Simulation summary

Formula, Space group, Method, Remark, Result
2D heterostructure SrFI/W0.5Mo0.5S2, -, r²SCAN+rVV10, -, binding energy 12.2 meV/Å²; spacing 3.61 Å; interface dipole -0.0858 eV
R-3m Ti8C5(0001) on P63/mmc Cr2AlC(0001), -, r²SCAN+rVV10, -, work of separation 5.85 J/m²; shortest distance across 1.89 Å; contact potential 0.589 eV
hexagonal holmium(0001)/titanium disilicide (001) [Fddd] junction, -, r²SCAN+rVV10, -, work of separation 3.09 J/m²; shortest distance across 2.70 Å; contact potential -0.267 eV
hexagonal tungsten disulfide (0001)/tetragonal lanthanum oxyfluoride (101) heterointerface, -, r²SCAN+rVV10 with HSE06 band edges, -, valence offset (film less substrate) 1.44 eV; conduction offset (film less substrate) -3.45 eV
bixbyite gadolinium oxide (110)/vacancy-ordered double perovskite cesium zirconium chloride (110) junction, -, r²SCAN+rVV10, -, work of separation 0.312 J/m²; shortest distance across 2.76 Å; interface dipole -0.633 eV
"P4/mmm NbRu(101) on I41/amd HfSiO4(100), fit 4", -, r²SCAN+rVV10, -, shortest distance across 2.07 Å; interface dipole 0.277 eV
Zr3Ag–a-HfO2 interface, -, r²SCAN with HSE06 band edges, a learned potential made the glass; doubtful, hole barrier 4.34 eV
amorphous SiO2/HfO2 with an oxide layer of 50% Mo and 50% Ta, -, r2SCAN, a learned potential made the glass, energy per cation from its crystalline oxide 0.048 eV
hexagonal lanthanum fluoride selenide (0001)/hexagonal molybdenum ditelluride (0001) heterointerface, -, r²SCAN+rVV10 with HSE06 band edges, -, valence offset (film less substrate) 0.522 eV; conduction offset (film less substrate) 1.76 eV
WC-type zirconium monotelluride (10-10)/rhombohedral zinc carbonate (10-14) junction, -, r²SCAN+rVV10, -, shortest distance across 3.21 Å; interface dipole -0.136 eV
ZrFe4Si2, "Pnnm, no. 58", r2SCAN, -, net moment 1.33 μB/atom
2L-Bi2Se2S, -, r²SCAN+rVV10, -, normal stiffness 39.8 GPa/nm; shear stiffness 16.6 GPa/nm; gap between the layers' outermost nuclei 2.86 Å
body-centered cubic potassium(111)/trigonal hafnium diselenide (0001) junction, -, r²SCAN+rVV10, -, shortest distance across 3.09 Å; interface dipole -2.77 eV
magnesium selenide/zinc selenide heterostructure on a (001) Zn0.5Mg0.5Se substrate, -, HSE06 + SOC, -, electron barrier from the first layer into the second -0.457 eV; hole barrier from the first layer into the second -0.939 eV; calculated first layer's gap 3.54 eV; calculated second layer's gap 2.15 eV
monoclinic PbTi3O7(001)/rhombohedral RbTmS2(0001) junction, -, r²SCAN+rVV10, -, work of separation 0.951 J/m²; shortest distance across 2.71 Å; interface dipole 4.73 eV
orthorhombic magnesium silicon nitride (100)/trigonal zirconium disulfide (0001) junction, -, r²SCAN+rVV10, -, work of separation 0.603 J/m²; shortest distance across 1.73 Å; interface dipole -0.775 eV
tetragonal niobium phosphide (101) contact to hexagonal YCuO2(10-10), -, r²SCAN+rVV10 with HSE06 band edges, this method failed a lab check: a barrier's change between two metals on one substrate, electron barrier 1.78 eV; hole barrier 2.15 eV
"cubic ruthenium aluminide (110)/rhombohedral KNdTe2(10-14) junction, coincidence cell 2", -, r²SCAN+rVV10, this method failed a lab check: work of separation, work of separation 1.35 J/m²
cubic spinel zinc thioaluminate (110)/zinc-blende boron nitride (110) heterointerface, -, r²SCAN+rVV10 with HSE06 band edges, -, valence offset (film less substrate) 0.556 eV; conduction offset (film less substrate) -1.82 eV
face-centered cubic aluminum(100)/γ-Ca2GeO4(100) junction, -, r²SCAN+rVV10, this method failed a lab check: work of separation, work of separation 0.814 J/m²
"P63mc GaN(11-20) on Fm-3m HfO2(110), fit 3", -, r²SCAN+rVV10, -, work of separation 1.56 J/m²; shortest distance across 1.83 Å; interface dipole 1.48 eV
tetragonal Mn2Au(103)/body-centered cubic tungsten(110) junction, -, r²SCAN+rVV10, -, work of separation 4.78 J/m²; shortest distance across 2.71 Å; contact potential -0.477 eV
I4/mmm Sr4As2O(001) on R3m InSe(0001), -, r²SCAN+rVV10, -, work of separation 0.419 J/m²; shortest distance across 3.34 Å; interface dipole -0.981 eV
Zr3Sb, "I-4, no. 82", revTPSS, -, energy of formation -0.53 eV/atom
CaZn2, "Imma, no. 74", r2SCAN, -, volume 20.6 Å³/atom
tetragonal FeNi(101)/rhombohedral Y6WO12(10-11) junction, -, r²SCAN+rVV10, -, shortest distance across 1.96 Å; interface dipole 1.33 eV
1L-PdSe2 contacted by cobalt(10-10), -, r²SCAN+rVV10, the sheet didn't stay whole, unrelaxed work of separation 3.76 J/m²; spacing 1.58 Å; work function of the contact 4.80 eV; change of vacuum level on adding the sheet 0.436 eV
tantalum nitride (10-11) [P-62m]/cubic SrN2O6(100) junction, -, r²SCAN+rVV10, this method failed a lab check: work of separation, work of separation 2.85 J/m²
orthorhombic antimony trisulfide (100)/orthorhombic molybdenum trioxide (100) heterointerface, -, r²SCAN+rVV10 with HSE06 band edges, -, valence offset (film less substrate) 2.87 eV; conduction offset (film less substrate) 1.45 eV
Be in Cu at 900 K, -, r2SCAN, -, free energy of segregation to grain boundaries -0.416 eV; segregation energy at the deepest site -0.595 eV; volume added per dissolved atom -2.80 Å³
"F-43m BN(110) on Fd-3m Ge(110), fit 4", -, r²SCAN+rVV10 with HSE06 band edges, -, valence offset (film less substrate) -3.02 eV; conduction offset (film less substrate) 2.10 eV
Fm-3m SrS(100) on Pm-3m Ca3PN(100), -, r²SCAN+rVV10 with HSE06 band edges, -, valence offset (film less substrate) -2.14 eV; conduction offset (film less substrate) -0.339 eV